Calculated properties

DFT-PBEsol run on Na2Ni2CS in P4mm, no. 99, +2% (001) biaxial strain finished: volume = 17.3 Å3/atom